Computed values

DFT-PBE run on chalcopyrite silver thiogallate in I-42d, (110)-oriented surface, 7.9 Å thick film finished: electron affinity = 4.05 eV
PBE+D3(BJ) run on zinc-blende BP in F-43m, neutral P vacancy, 32-atom cell (remark: doubtful) finished: net spin moment of the cell = 0.998 μB
DFT (LDA) run on purple plague (AuAl2) finished: density of states within about 0.2 eV of the Fermi level = 0.302 states/eV per atom, mean Fermi velocity = 10.95 10⁵ m/s
PBE+D3(BJ) run on AgO4I in I-42m, Se substitutional on I (SeI), 1 of 4 replaced finished: substitution energy = -1.10 eV
r²SCAN+rVV10 run on tetragonal Fe2As in P4/nmm, (100) surface, 9.2 Å film finished: net moment = 1.79 μB/atom
MACE-MPA-0 (machine-learned potential) run on MnRuP2 in Pmn21 finished: lowest optical phonon at the zone centre (negative if imaginary) = 111.0 cm⁻¹
DFT-PBEsol run on scandium nitride, (110)-oriented slab, ca. 10 Å thick finished: electron affinity = 3.04 eV
revTPSS run on cassiterite (tin dioxide), (001)-oriented surface, 8.0 Å thick film finished: electron affinity = 5.62 eV; vs observed: SnO2 (P42/mnm): electron affinity 4.9 eV
DFT-PBE run on FeB-type HfSi in Pnma, (010) surface, 5.6 Å film finished: surface energy = 1.84 J/m2
DFT-PBEsol run on MnP-type PdGe in Pnma, (001) surface, 9.3 Å film finished: surface energy = 1.44 J/m2
DFT-PBEsol run on W2MoSi6 in C222, (001) surface, 19.8 Å film finished: work function = 4.35 eV
vdW-DF-cx run on TiRh in R-3m, (11-20)-oriented surface, 7.3 Å thick film finished: density of states within about 0.2 eV of the Fermi level = 1.158 states/eV per atom
DFT (LDA) run on WSeTe in P-3m1, nanosheet, thickness of 3 layers (remark: doubtful) finished: ionization energy = 4.39 eV
DFT-PBEsol run on HfNbNO3 in P21, (100)-oriented surface, 5.0 Å thick film finished: surface energy = 1.24 J/m2
DFT-PBEsol run on InAlGa2S6 in Cm, (010)-oriented surface, 7.4 Å thick film finished: electron affinity = 4.68 eV
PBE0@PBE run on zirconium germanate, (001)-oriented slab, ca. 10 Å thick, outermost oxygen exchanged for selenium finished: electron affinity = 3.55 eV